Simulation summary

Crystal; Symmetry; Case; Functional; Remark; Result
Zr₃NbO₈; Pmm2; -; GGA-PBEsol; doubtful; DOS near EF (about ±0.4 eV) 0.305 states/eV per atom
FeCoNi2; Pmm2; +1.6% biaxial strain in the (010) plane; GGA-PBEsol; -; "DOS near EF (about ±0.4 eV) 0.860 states/eV per atom; spin polarisation in the vicinity of the Fermi level -50.57 %; highest spin magnetic moment among all atomic sites 2.770 Bohr magnetons; average in-plane stress (tensile positive) 4.286 GPa"
Zr₂WVO₈; Cmmm; -1.5% biaxial strain in the (001) plane, other dimensions held; r²SCAN; -; "DOS near EF (about ±0.4 eV) 0.311 states/eV per atom; spin polarisation in the vicinity of the Fermi level 71.50 %; highest spin magnetic moment among all atomic sites 1.857 Bohr magnetons; E_strain 7.775 meV/atom; average in-plane stress (tensile positive) -6.985 GPa"
NiIn₄; Ccce; -1% biaxial strain in the (001) plane; GGA-PBEsol; -; "DOS near EF (about ±0.4 eV) 0.483 states/eV per atom; E_strain 2.038 meV/atom; average in-plane stress (tensile positive) -1.227 GPa"